Calculated properties

compound	symmetry	method	calculated band gap [eV]
GdVO4	I41/amd	DFT (r2SCAN)	3.38
Li2CaSiSe4	I-42m, no. 121	hybrid DFT (HSE06)	2.74
Cr2Ir2C	R-3m	DFT-PBEsol	0.00
murdochite-type Ni6MnO8	Fm-3m	hybrid DFT (HSE06)	3.57
potassium dititanate (K2Ti2O5)	C2/m, no. 12	an optimally tuned hybrid	6.05
body-centered cubic silver(I) phosphate	-	hybrid DFT (HSE06)	1.77
NaInTe2	I4/mcm	GW (G₀W₀@r²SCAN)	1.77
silver hexafluorophosphate (AgPF6)	Fm-3m, no. 225	hybrid DFT (HSE06)	5.47